According to r²SCAN, La5YIn4 (P4/mmm) has an elastic constant (C11) of 60.2 GPa, an elastic constant (C12) of 35.8 GPa, an elastic constant (C13) of 41.2 GPa, an elastic constant (C33) of 54.4 GPa, an elastic constant (C44) of 37.9 GPa and an elastic constant (C66) of 33.9 GPa.

At the r²SCAN level, hexagonal EuCo$_2$Al$_9$ (P6/mmm, No. 191) shows an elastic constant (C11) of 173 GPa, an elastic constant (C12) of 62.0 GPa, an elastic constant (C13) of 46.6 GPa, an elastic constant (C33) of 175 GPa and an elastic constant (C44) of 78.1 GPa.

According to r²SCAN, monoclinic La$_3$Au$_2$Zn$_4$ (C2/m, No. 12) has an elastic constant (C46) of -10.5 GPa.

According to r²SCAN+U, orthorhombic Ba$_2$Sr$_2$Fe$_4$O$_{11}$ (Cmmm, No. 65) has an elastic constant (C44) of 85.2 GPa, an elastic constant (C55) of 114 GPa and an elastic constant (C66) of 81.8 GPa.